Computed values

pristine RuAl(110), ordered monolayer of the carboxylic acid C8H8O2 (R-COOH → RCOO* + ½ H2, R = benzyl)
functional: BEEF-vdW on rev-vdW-DF2 geometries
remark: this kind of calculation missed its lab check; r2SCAN+rVV10's magnetism here may be an artefact; at one density or more, a ring has leant over, and binds through its carbons
packing density with the lowest energy per molecule (out of 3.19 and 3.99): 3.99 molecules/nm²

bare Ag(111) substrate, ordered monolayer of the carboxylic acid C3H6O2 (R-COOH → RCOO* + ½ H2, R = ethyl)
functional: r²SCAN+rVV10 on rev-vdW-DF2 geometries
remark: this kind of calculation missed its lab check
packing density with the lowest energy per molecule (out of 3.97, 4.63 and 5.56): 5.56 molecules/nm²

bare Al(111) substrate, ordered monolayer of the carboxylic acid C7H5F9O2 (R-COOH → RCOO* + ½ H2, R = 1H,1H,2H,2H-perfluorohexyl)
functional: optB88-vdW on rev-vdW-DF2 geometries
remark: this kind of calculation missed its lab check
packing density with the lowest energy per molecule (out of 2.42, 2.9 and 3.63): 3.63 molecules/nm²

bare rutile SnO2(110), ordered monolayer of the carboxylic acid C3H6O2 (R-COOH → RCOO* + H*, R = ethyl, H* on a surface anion)
functional: r²SCAN+rVV10 on rev-vdW-DF2 geometries
remark: this kind of calculation missed its lab check; sensitive to the slab's thickness; at one density or more, not every molecule is bonded to the surface; at one density or more, protons moved, so the layer isn't quite the equation's product
packing density with the lowest energy per molecule (out of 2.33, 3.11 and 4.66): 2.33 molecules/nm²

pristine ZrN(100), ordered monolayer of the phosphonic acid C12H27O3P (R-PO(OH)2 → RPO3H* + ½ H2, R = dodecyl)
functional: r²SCAN+rVV10 on rev-vdW-DF2 geometries
remark: this kind of calculation missed its lab check
packing density with the lowest energy per molecule (out of 3.18, 3.82 and 4.77): 3.82 molecules/nm²

hydroxylated monoclinic-phase ZrO2 (-111), bridging OH density 4.5 per nm², ordered monolayer of the silanetriol C6H8O3Si (O-H* + R-Si(OH)3 → O-Si(OH)2R* + H2O, R = phenyl)
functional: rev-vdW-DF2
remark: this kind of calculation missed its lab check; the silanes aren't cross-linked; at one density or more, includes a rearrangement of the surface; at one density or more, protons moved, so the layer isn't quite the equation's product
packing density with the lowest energy per molecule (out of 2.25 and 4.51): 2.25 molecules/nm²

bare Cu(100) substrate, ordered monolayer of the phosphonic acid C6H2F5O3P (R-PO(OH)2 → RPO3H* + ½ H2, R = pentafluorophenyl)
functional: BEEF-vdW on rev-vdW-DF2 geometries
remark: this kind of calculation missed its lab check
packing density with the lowest energy per molecule (out of 2.63, 3.16 and 3.94): 3.94 molecules/nm²

bare α-Al2O3(1-102), ordered monolayer of the carboxylic acid C11H5F17O2 (R-COOH → RCOO* + H*, R = 1H,1H,2H,2H-perfluorodecyl, H* on a surface anion)
functional: optB88-vdW on rev-vdW-DF2 geometries
remark: this kind of calculation missed its lab check
packing density with the lowest energy per molecule (out of 2.05, 2.74 and 3.08): 2.05 molecules/nm²

bare Ta(110) substrate, ordered monolayer of the alkyne C20H38 (R-C≡CH → RCC* + ½ H2, R = octadecyl)
functional: r²SCAN+rVV10 on rev-vdW-DF2 geometries
remark: this kind of calculation missed its lab check
packing density with the lowest energy per molecule (out of 3.72, 4.35 and 5.21): 3.72 molecules/nm²

bare Ga2O3(010) in its β phase, ordered monolayer of the sulfonic acid C8H18O3S (R-SO3H → RSO3* + H*, R = octyl, H* on a surface anion)
functional: BEEF-vdW on rev-vdW-DF2 geometries
remark: this kind of calculation missed its lab check
packing density with the lowest energy per molecule (out of 1.46, 2.91 and 4.37): 1.46 molecules/nm²

pristine RuO2(110), ordered monolayer of the sulfonic acid C12H26O3S (R-SO3H → RSO3* + H*, R = dodecyl, H* on a surface anion)
functional: BEEF-vdW on rev-vdW-DF2 geometries
remark: this kind of calculation missed its lab check; r2SCAN+rVV10's magnetism here may be an artefact; at one density or more, not every molecule is bonded to the surface; at one density or more, protons moved, so the layer isn't quite the equation's product; at one density or more, without spin, though the layer may be magnetic
packing density with the lowest energy per molecule (out of 2.55, 3.4 and 5.1): 2.55 molecules/nm²

clean wurtzite ZnO(10-10) slab, ordered monolayer of the carboxylic acid C5H10O2 (R-COOH → RCOO* + H*, R = butyl, H* on a surface anion)
functional: r²SCAN+rVV10 on rev-vdW-DF2 geometries
remark: this kind of calculation missed its lab check
packing density with the lowest energy per molecule (out of 2.98, 3.98 and 4.47): 2.98 molecules/nm²

bare Mo2N(001) in its β phase, ordered monolayer of the thiol C18H38S (R-SH → RS* + ½ H2, R = octadecyl)
functional: optB88-vdW on rev-vdW-DF2 geometries
remark: this kind of calculation missed its lab check; r2SCAN+rVV10's magnetism here may be an artefact
packing density with the lowest energy per molecule (out of 3.69 and 5.54): 3.69 molecules/nm²

bare Ni(111) substrate, ordered monolayer of the carboxylic acid C13H23F3O2 (R-COOH → RCOO* + ½ H2, R = 12,12,12-trifluorododecyl)
functional: BEEF-vdW on rev-vdW-DF2 geometries
remark: this kind of calculation missed its lab check
packing density with the lowest energy per molecule (out of 3.21, 3.85 and 4.81): 3.21 molecules/nm²

bare AlN(10-10), ordered monolayer of the thiol C12H10S (R-SH → RS* + H*, R = biphenyl-4-yl, H* on a surface anion)
functional: rev-vdW-DF2
remark: this kind of calculation missed its lab check
packing density with the lowest energy per molecule (out of 2.59, 3.24 and 4.32): 3.24 molecules/nm²

bare tetragonal SrTiO3(001), SrO-ended, ordered monolayer of the sulfonic acid C12H26O3S (R-SO3H → RSO3* + H*, R = dodecyl, H* on a surface anion)
functional: rev-vdW-DF2
remark: this kind of calculation missed its lab check
packing density with the lowest energy per molecule (out of 2.2, 3.3 and 4.95): 2.20 molecules/nm²

bare Ir(111) substrate, ordered monolayer of the phosphonic acid C8H19O3P (R-PO(OH)2 → RPO3* + H2, R = octyl)
functional: rev-vdW-DF2
remark: this kind of calculation missed its lab check
packing density with the lowest energy per molecule (out of 3.93, 4.49 and 5.24): 4.49 molecules/nm²

bare Rh(111) substrate, ordered monolayer of the thiol C6H6S (R-SH → RS* + ½ H2, R = phenyl)
functional: r²SCAN+rVV10 on rev-vdW-DF2 geometries
remark: this kind of calculation missed its lab check; at one density or more, a ring has leant over, and binds through its carbons
packing density with the lowest energy per molecule (out of 3.22, 4.02 and 4.6): 3.22 molecules/nm²

unpassivated (0001) face of hexagonal La2O3, ordered monolayer of the sulfonic acid C18H38O3S (R-SO3H → RSO3* + H*, R = octadecyl, H* on a surface anion)
functional: r²SCAN+rVV10 on rev-vdW-DF2 geometries
remark: this kind of calculation missed its lab check; at one density or more, includes a rearrangement of the surface
packing density with the lowest energy per molecule (out of 2.99, 3.74 and 4.99): 2.99 molecules/nm²

bare CoSi2(111), ending in a Si-Co-Si trilayer, ordered monolayer of the carboxylic acid C11H5F17O2 (R-COOH → RCOO* + ½ H2, R = 1H,1H,2H,2H-perfluorodecyl)
functional: BEEF-vdW on rev-vdW-DF2 geometries
remark: this kind of calculation missed its lab check
packing density with the lowest energy per molecule (out of 2.34, 2.73 and 3.28): 3.28 molecules/nm²

pristine NiAl(110), ordered monolayer of the phosphonic acid C4H11O3P (R-PO(OH)2 → RPO3* + H2, R = butyl)
functional: optB88-vdW on rev-vdW-DF2 geometries
remark: this kind of calculation missed its lab check; at one density or more, the molecules pull a cation off the surface, and may etch it
packing density with the lowest energy per molecule (out of 3.46 and 4.33): 3.46 molecules/nm²

H–Ge(111) (one H on each surface Ge), ordered monolayer of the alkyne C20H38 (Ge-H* + R-C≡CH → Ge-CH=CHR*, R = octadecyl)
functional: optB88-vdW on rev-vdW-DF2 geometries
remark: this kind of calculation missed its lab check
packing density with the lowest energy per molecule (out of 3.61 and 4.81): 4.81 molecules/nm²

pristine MgO(100), ordered monolayer of the amine C4H11N (R-NH2 → RNH2*, R = butyl)
functional: optB88-vdW on rev-vdW-DF2 geometries
remark: this kind of calculation missed its lab check
packing density with the lowest energy per molecule (out of 3.25, 3.79 and 4.55): 3.25 molecules/nm²

bare Co(0001) substrate, ordered monolayer of the carboxylic acid C19H38O2 (R-COOH → RCOO* + ½ H2, R = octadecyl)
functional: r²SCAN+rVV10 on rev-vdW-DF2 geometries
remark: this kind of calculation missed its lab check
packing density with the lowest energy per molecule (out of 3.81, 4.76 and 5.44): 5.44 molecules/nm²